First-principles data

NaTl2AlF6 (space group Fm-3m), (110) surface, 8.8 Å film / DFT-LDA / electron affinity 3.2 eV
Na$_5$H$_4$F (space group C2/m), (1 1 0) surface plane, 9.5 Å slab / DFT (PBEsol) / surface energy 0.6 J/m²
Rb$_3$Mn$_2$Br$_7$ (space group I4/mmm), neutral rubidium vacancy (12-fold site), cell size N$_{atoms}$ = 24 / r2SCAN+rVV10 (remark: not the ground state) / calculated widest gap near the Fermi level 1.778 eV / calculated gap between filled and empty levels 0.000 eV
Mg$_3$YCu$_3$ (space group P6$_3$/m), (0001) surface plane, 4.4 Å slab / DFT-LDA / density of states within about 0.2 eV of the Fermi level 0.719 states/eV per atom
CdI2-type vanadium ditelluride / rVV10 / density of states within about 0.4 eV of the Fermi level 0.876 states/eV per atom / spin polarisation near the Fermi level 61.90 % / largest spin moment on one atom 1.353 μB
Hg$_2$ZnSe$_3$ (space group P3m1), chlorine-for-selenium substitution (next to 4 Hg), 1 in every 12 substituted / DFT-LDA (remark: doubtful: it includes the strain energy of another functional's geometry) / substitution energy -0.1 eV
trimanganese silicide (space group Fm$\bar{3}$m), bismuth-for-silicon substitution, 12.5% Bi substitution / r2SCAN meta-GGA (remark: doubtful: the cells may be in different spin or electronic states, so their differences needn't come from the stated change) / density of states within about 0.4 eV of the Fermi level 0.578 states/eV per atom / spin polarisation near the Fermi level 96.89 % / net spin moment of the cell 9 μB / largest spin moment on one atom 3.299 μB
Ba$_3$Ga$_4$Si$_2$ (space group C2/m), (1 1 0) surface plane, 16.2 Å slab / HSE06 hybrid DFT (remark: doubtful: it includes the strain energy of another functional's geometry) / surface energy 0.8 J/m²
Ba$_2$SrIn$_3$Sn$_3$H$_3$ (space group R3) / r2SCAN meta-GGA (remark: doubtful) / mean electron mass 0.05 electron masses
layered perovskite distrontium ruthenate / TM / density of states within about 0.4 eV of the Fermi level 0.478 states/eV per atom
LaAuSTe (space group R$\bar{3}$m) / optB86b-vdW (remark: doubtful: it includes the strain energy of another functional's geometry) / energy of formation -1.3 eV per atom
TaCoCuAl (space group F-43m), Mn substituting for Co, 1 in 8 / TASK (remark: doubtful: the moment doesn't fit the electron count, so bands are partly filled on this k-mesh) / net spin moment of the cell 4.331 μB / largest spin moment on one atom 2.047 μB
Ta$_3$W$_2$Mo (space group Pm), neutral tungsten vacancy (8-fold site), pure-element reservoirs, 36-atom supercell / r2SCAN meta-GGA / defect formation energy 4.3 eV
SrLaNiO4 (space group I4mm), (100) surface, 3.8 Å film / HSE12 / calculated band gap 1.5 eV
GeS2O8 (space group C2/m), neutral Li interstitial, 33-atom cell / DFT (PBEsol) / calculated widest gap near the Fermi level 2.097 eV / calculated gap between filled and empty levels 0.443 eV
MgAu$_2$Sn (space group P4/mmm), lithium-for-gold substitution, 1 in every 16 substituted / r2SCAN meta-GGA / lattice constant a 3.563 Å / lattice constant c 6.134 Å / mean distance from the doped site to its 14 nearest neighbours 3.103 Å / change in volume per atom -0.026 %
TiNb$_4$ (space group C2/m), (1 0 0) surface plane, 20.2 Å slab / optB88-vdW / work function 4.0 eV
V$_4$AuAlC$_2$ (space group P$\bar{6}$m2) / DFT (PBEsol) / volume 12 Å³ per atom
MgMoF$_6$ (space group C2/m) / rVV10 (remark: without LO-TO splitting) / top optical phonon 604 cm⁻¹
ZrPdIn5 (space group P4/mmm) / r2SCAN meta-GGA / energy of formation -0.3 eV per atom
Sc$_2$Ag$_2$Al (space group Cmmm), (1 1 0) surface plane, 4.2 Å slab / DFT (PBEsol) / surface energy 1.4 J/m²
Co$_3$PdNi$_3$ (space group R3) / r2SCAN meta-GGA / lattice constant a 6.657 Å / lattice constant c 6.186 Å
Cd5HgS3Se3 (space group Cm), In substituting for Cd (site 1 of 5), 1 in 15 / r2SCAN meta-GGA / lattice constant a 15.72 Å / lattice constant b 4.281 Å / lattice constant c 10.16 Å / mean distance from the doped site to its 4 nearest neighbours 2.587 Å / change in volume per atom 1.034 %
RbKZnGe (space group Amm2), neutral Ge vacancy (site 1 of 2), 32-atom cell / AM05 (remark: doubtful) / net spin moment of the cell 0.000 μB